Simulation summary

Formula & Symmetry & Theory & Remark & Excess enthalpy over a mechanical mixture of Pm In2Ga3Sc3N8 and Pm In2As3Sc3N8 [meV/atom] \\
\hline
ordered InGa0.5Sc1.5AsN4 & Pm & SCAN & doubtful: it includes the strain energy of another functional's geometry & 75.55 \\